DFT results

| Compound | Space group | Case | Method | Bulk modulus [GPa] |
|---|---|---|---|---|
| blue gold (In2Au) | - | - | DFT (PBEsol) | 73 |
| cubic perovskite VSrO3 | - | - | DFT (PBEsol) | 201 |
| cubic perovskite SnSrO3 | - | - | optB88-vdW | 135 |
| Al4Sb3As | Amm2 | - | DFT (PBE) | 53 |
| AlInS3 | R32 | - | MACE-MPA-0+D3(BJ) (machine-learned potential) | 93 |
| TiSnPb2O6 | Fm-3m | - | SevenNet-0 (machine-learned potential) | 165 |
| löllingite (FeAs2) | - | on the lattice of RuAs2 | PET-MAD-S 1.6 (machine-learned potential) | 97 |
| PbBa3S4 | Pm-3m | - | DFT (PBEsol) | 49 |
| Hf5TaC4Si2 | P-3m1 | - | PET-OMat-S (machine-learned potential) | 189 |
| Rb4CuAsBr3 | P-6m2 | - | PET-OMat-S (machine-learned potential) | 12 |
| Cu2Ni3Co3 | Pmm2 | - | EAM (force field) | 163 |
| NaLaNi4Si2 | P-6m2 | - | PET-OMat-S (machine-learned potential) | 69 |